SnGa₂Cd₃O₈ (space group Cm)
functional: DFT-LDA
Ga–neighbour distance averaged over the 5 closest atoms: 1.936 angstrom